Ag₂S in Cmcm, #63 was studied in PBEsol+U (remark: doubtful: it relaxed to a cell whose proportions differ from the given one's by over 8%), where its elastic Debye temperature equals 144.1 K. In experiments on Ag2S (α, monoclinic, P21/c), the Debye temperature is 70 K.
Within GGA-PBEsol, LiMnAs in P4/nmm, #129 is found to have an elastic Debye temperature of 342.1 K.
Within GGA-PBEsol, ScSbO4 in I41/amd is found to have an elastic Debye temperature of 385.4 K.
Within DFT-LDA, AgAl in R-3m is found to have an elastic Debye temperature of 288.3 K.
half-Heusler NiFeSb was studied in GGA-PBEsol (remark: not the ground state), where its elastic Debye temperature equals 246.7 K.
Co₃Fe in Pm-3m, #221 was studied in GGA-PBE, where its elastic Debye temperature equals 471.1 K.
SnS in Pnma, #62 was studied in r²SCAN (remark: doubtful: it relaxed to a cell whose proportions differ from the given one's by over 8%), where its elastic Debye temperature equals 215.7 K. In experiments on it, the Debye temperature is 270 K (orthorhombic, 80 K).
GaAl6NAs6 in Imm2 was studied in PET-OMAD-S+D3(BJ) (machine-learned potential), where its elastic Debye temperature equals 379.7 K.
Within GGA-PBE, CaPbTi₂O₆ in Pmm2, #25 is found to have an elastic Debye temperature of 378.9 K.
NiZnSn₂ in P-3m1, #164 was studied in GGA-PBEsol, where its elastic Debye temperature equals 279.5 K.
Within PET-OMat-S (machine-learned potential), ordered Sr₀.₅Ca₀.₅ in R-3m, #166 is found to have an elastic Debye temperature of 152.3 K.
wurtzite GaAs in P63mc was studied in PBE+D3(BJ), where its elastic Debye temperature equals 328.7 K. Experiment gives GaAs (F-43m) a Debye temperature of 344 K (0 K).
Co in Fm-3m, #225 was studied in r²SCAN, where its elastic Debye temperature equals 529.0 K. Experimentally, it has a Debye temperature of 410 K (cubic).
wurtzite AlP was studied in vdW-DF-C09, where its elastic Debye temperature equals 518.2 K. In the lab, AlP (F-43m) shows a Debye temperature of 687 K (300 K).
ordered Sn₀.₁Ge₀.₉ in Imm2, #44 was studied in MACE-MPA-0 (machine-learned potential), where its elastic Debye temperature equals 297.5 K.
Within DFT-LDA, InN in F-43m is found to have an elastic Debye temperature of 378.3 K. As measured, InN (wurtzite, P63mc) has a Debye temperature of 660 K (calorimetric, calorimetry).